monoclinic Bi15YO24 in #6 by r2SCAN => conduction-band effective mass along b 0.33 m_e, me* (19° from [101]) 0.36 m_e, [10−1]-direction electron mass 0.42 m_e
triclinic C12H11NO6 in #2 by r2SCAN+rVV10 => CB effective mass me* at 8° from the a* direction 5.0 m_e, me* (9° from [011]) 22 m_e, me* (23° from [01−1]) 24 m_e
trigonal Sn2As2Te5 in #164 by r2SCAN+rVV10 => electron eff. mass (ab plane) 0.083 m_e, effective electron mass in the c direction 0.42 m_e
orthorhombic Zr2LaF11 in #72 by r2SCAN => electron m* (∥ a) 2.1 m_e, conduction-band effective mass along b 2.4 m_e